Computed values

When V_Al–Sc_Al in wurtzite AlN (charge -2, spin 1/2, about C1 symmetry, nucleus: Al with 4 N at 1.88 to 1.90 Å, 4.6 Å from the atom with the most spin) is calculated with r²SCAN on HSE06 geometries (remark: the isotropic part lacks core polarization), the a_iso(²⁷Al) is 6.11 MHz and the ²⁷Al dipolar hyperfine coupling b (A∥ = a_iso + 2b) is 1.14 MHz.